Simulation summary

## free-standing (110)-oriented film of polar orthorhombic HfO2 (Pmn21, 5 cation layers thick), ε_∥ = -1.5% (biaxial), both faces clean, (hkl) in the 3.4 × 5.1 × 3.8 Å setting
one-shot HSE06 on r2SCAN+rVV10 orbitals and geometries results
remark: not checked against measurements; the k-mesh can miss a band edge
ionization energy averaged over both surfaces: 7.79 eV
EA (average of both surfaces): 2.39 eV
computed energy gap (counting any surface states): 5.40 eV

## gaseous Si(OMe)3(StBu), name: (tert-butanethiolato)trimethoxysilane
ωB97X-D3(BJ) results
ZPVE: 6.940 eV